CHCCHCO adsorbed on the Al/Ru termination of RuAl(110) / r²SCAN+rVV10//rev-vdW-DF2 (remark: the same calculation in rev-vdW-DF2 missed its lab check on binding energies; the slab's lower magnetic state isn't used) / harmonic free energy of adsorption at 10 Pa (200 °C): -3.25 eV / harmonic free energy of adsorption at 10 Pa (300 °C): -2.93 eV / harmonic free energy of adsorption at 10 Pa (400 °C): -2.61 eV
argutite (GeO$_2$), As$_\text{Ge}$, charge 0, spin 1/2, about D2h symmetry, nucleus: O with 2 Ge at 1.87 Å and 1 As at 1.95 Å, 1.95 Å from the atom with the most spin, mean of 2 alike / r²SCAN on HSE06 geometries (remark: this charge is never the stable one) / quadrupole coupling eQVzz/h of ¹⁷O: 8.11 MHz / net spin on the atom (in its Voronoi cell): 0.066 electrons